disilicon dinitride oxide (Cmc21, no. 36), (010) surface, 8.2 Å thick layer | HSE06@PBE | calculated direct gap Eg,dir 4.596 eV
vacancy-ordered double perovskite cesium hexabromostannate, (111) surface, 18.7 Å thick layer | HSE06@PBE | calculated direct gap Eg,dir 2.530 eV
ordered Hf0.75Zr0.25S0.25Se1.75 (Cm, no. 8) | HSE06@PBE | calculated direct gap Eg,dir 0.991 eV
arsenic nitride (Cmc21, no. 36), 2D sheet, 1 monolayer | RPBE | calculated direct gap Eg,dir 1.911 eV
AlBN2 (P3m1, no. 156), (11-20) surface, 5.7 Å thick layer | HSE | calculated direct gap Eg,dir 3.443 eV
rock-salt ScN (Fm-3m), (110) surface, 11.2 Å film | r²SCAN | calculated direct gap Eg,dir 0.433 eV; vs lab value: bulk ScN (rock-salt, Fm-3m): smallest direct gap = 2.1 eV
SnO2 (P-3m1), sheet, 3 layers | PBE+rVV10L | calculated direct gap Eg,dir 2.258 eV; vs lab value: SnO2 (P42/mnm): band gap = 3.6 eV (n-type)
Y2ScInN4 (P4mm) | SCAN | calculated direct gap Eg,dir 0.815 eV